DFT results

## TlErSe2 [#166]
r2SCAN+rVV10 results
formation energy from the elements: -1.59 eV atom⁻¹

## CaSn2N2 [#166]
DFT-r2SCAN results
formation energy from the elements: -0.40 eV atom⁻¹

## TaVO4 [I41md]
r2SCAN+U results
formation energy from the elements: -2.96 eV atom⁻¹

## NbTe3Br [#15]
r2SCAN+rVV10 results
formation energy from the elements: -0.52 eV atom⁻¹